First-principles data

When orthorhombic HfTa₃O₈ (hafnium tantalum oxide) (Pmmm, #47) is calculated with MACE-MPA-0 (machine-learned potential), the formation energy is -2.95 eV/atom. When a (010) thin film of titanium monosilicide (~9 Å thick, outermost Si replaced by Al) is calculated with PBE, the density of states within about 0.2 eV of the Fermi level is 0.821 states/eV per atom. When the (110) surface of TiMoSi4 (F222) (6.1 Å film) is calculated with PBE, the density of states within about 0.2 eV of the Fermi level is 0.618 states/eV per atom. We ran PBEsol on a neutral La vacancy in rock-salt LaAs (Fm-3m) (32-atom cell) and found that its density of states within about 0.4 eV of the Fermi level is 0.376 states/eV per atom. We ran PBE on a free-standing 2D crystal of Pt₃Se₂S₄ and found that its ionization energy is 6.07 eV. When a monoclinic zinc tungstate(001) slab (film 5.0 angstroms in thickness) is calculated with PBEsol, the ionization energy is 7.92 eV. We ran PBE on tetragonal BaSrCa₂Ti₄O₁₂ (I4/mmm, #139) (remark: doubtful) and found that its hole mass (harmonic mean over directions) is 1.211 m_e. When the (010) surface of MgAl4 (P-1) (14.1 Å film) is calculated with PBEsol, the work function is 4.03 eV.